| crystal | space group | case | theory | remark | result |
|---|---|---|---|---|---|
| Cs3NbSeTe3 | R3m | - | r²SCAN | - | orientationally averaged effective hole mass (harmonic average) 1.212 mₑ |
| Cu1 In1 Ni1 | Imma, #74 | - | HISS | - | electronic density of states near the Fermi level (within about 0.2 eV) 0.270 states/eV per atom |
| Al6 Nb1 V1 | P4/mmm, #123 | - | HSE06 | - | volume 15.1 Å³ per atom |
| Ca1 In2 O4 | Fd-3m, #227 | - | SevenNet-0 (machine-learned potential) | - | lowest q = 0 optical phonon frequency ν_opt (minus sign if imaginary) 82.75 cm-1 |
| Ni1 Pt2 Ta1 | I4/mmm, #139 | - | EAM (force field) | doubtful: it relaxed to a cell whose proportions differ from the given one's by over 8% | bulk modulus 213 GPa |
| Fr2NaGaClF5 | I4mm | - | PBEsol | - | ε∞ (isotropic average) 2.581; n_avg (long-wavelength limit, mean over directions) 1.607; extraordinary minus ordinary refractive index -0.015 |
| Hf2 Sn1 | Cmmm, #65 | (100) in-plane biaxial strain of +2% | r²SCAN | - | lowest q = 0 optical phonon frequency ν_opt (minus sign if imaginary) 81.37 cm-1 |
| CaZrIr2Al | I-4m2 | - | HSE06 | - | C33 214.8 GPa; C44 25.77 GPa; Poisson's ratio (Hill) 0.383; longitudinal wave speed cL in a polycrystal 4.370 km s⁻¹; polycrystalline shear wave velocity 1.905 km s⁻¹; θD from elastic constants 235.4 K |
| Ge2 Sn1 | Imm2, #44 | - | r²SCAN | - | formation energy 0.04 eV/atom |
| ordered Ga₀.₇₅Al₀.₂₅P₀.₇₅Sb₀.₂₅ | Cm, #8 | - | PBEsol | - | calculated lowest direct band-gap energy E_dir 0.665 eV |
| ordered In₀.₄Ga₀.₄Al₀.₂N | Imm2, #44 | - | HISS | - | calculated bandgap 2.51 eV |
| Zr6WPt | I4/mmm | at 3 GPa | HSE06 | - | lowest q = 0 optical phonon frequency ν_opt (minus sign if imaginary) 108.6 cm-1 |
| Ir2 Mg1 Ti1 | Fm-3m, #225 | - | PBEsol | - | longitudinal wave speed cL in a polycrystal 5.316 km s⁻¹; polycrystalline shear wave velocity 2.979 km s⁻¹; θD from elastic constants 405.9 K |
| LaAgMo2O8 | I-4 | - | SevenNet-l3i5 (machine-learned potential) | - | modulus of rigidity (Hill average) 20.53 GPa; Hill-averaged Young's modulus 55.98 GPa; C11 104.3 GPa; C12 56.50 GPa; C13 49.75 GPa; C33 95.64 GPa |
| CuSn2GaO4 | C2/m | +3% uniaxial strain along [001], other dimensions held | HSE12s | - | calculated lowest direct band-gap energy E_dir 2.532 eV; ΔE vs. the undeformed cell 7.720 meV per atom; uniaxial tensile stress (negative in compression) 5.587 GPa |
| Ag4 Au3 | Immm, #71 | - | PBEsol | - | volume 16.8 Å³ per atom |